DFT results

r²SCAN+rVV10 run on P42/mnm V8N(100) on P21/c As2S3(010) finished: shortest interatomic distance across the interface = 2.21 Å
r²SCAN+rVV10 with HSE06 band edges run on monoclinic Li3TaO4(001)/tetragonal RbN3(001) finished: Ev(film) - Ev(substrate) = -1.05 eV, Ec(film) - Ec(substrate) = -0.454 eV
r²SCAN+rVV10 with HSE06 band edges run on trigonal CaCd2As2(0001)/cubic PbS(111), coincidence cell 2 finished: Ev(film) - Ev(substrate) = 0.331 eV, Ec(film) - Ec(substrate) = 0.793 eV
r²SCAN+rVV10 run on film of matlockite-type BaHBr(001) on zircon-type ZrSiO4(110) finished: interfacial work of separation = 0.468 J m⁻², shortest interatomic distance across the interface = 2.83 Å, dipole-induced potential shift at the interface = -0.417 eV
r²SCAN+rVV10 with HSE06 band edges run on face-centered cubic Al(100) contact to orthorhombic Si2N2O(110), coincidence cell 4 (remark: this method failed a lab check: a barrier's change between two metals on one substrate) finished: n-type Schottky barrier = 3.73 eV, p-type Schottky barrier = 2.92 eV
r²SCAN with HSE06 band edges run on BP(110)/Nb interface (remark: this method failed a lab check: a barrier's change between two contacts on one III–V crystal; this method failed a lab check: a barrier's change between two nitrides or other such compounds on Si or Ge) finished: n-type Schottky barrier = 1.00 eV, p-type Schottky barrier = 0.945 eV
r²SCAN+rVV10 run on film of fcc Ni(111) on hexagonal ZnO(0001)A (remark: this method failed a lab check: work of separation) finished: interfacial work of separation = 2.46 J m⁻²
r²SCAN+rVV10 run on film of rhombohedral Ba3As2O8(0001) on rhombohedral Al2O3(0001) finished: interfacial work of separation = 1.64 J m⁻², shortest interatomic distance across the interface = 1.86 Å, dipole-induced potential shift at the interface = -2.21 eV
r²SCAN+rVV10 run on film of face-centered cubic Al(110) on orthorhombic Ru5Si3(110) finished: interfacial work of separation = 4.25 J m⁻², shortest interatomic distance across the interface = 2.36 Å, CPD = -0.518 eV
r²SCAN+rVV10 with HSE06 band edges run on spinel MgSc2S4(110)/cubic MgS(100) finished: Ev(film) - Ev(substrate) = -0.0690 eV, Ec(film) - Ec(substrate) = -1.30 eV
r²SCAN+rVV10 with HSE06 band edges run on P3221 SiO2(10-10) on Pna21 LiB3O5(100) finished: Ev(film) - Ev(substrate) = -0.556 eV, Ec(film) - Ec(substrate) = -1.11 eV
r²SCAN+rVV10 run on film of rhombohedral AlF3(10-14) on tetragonal InGaAs2(112) [zincblende (110)] finished: interfacial work of separation = 0.682 J m⁻², shortest interatomic distance across the interface = 2.03 Å, dipole-induced potential shift at the interface = 1.59 eV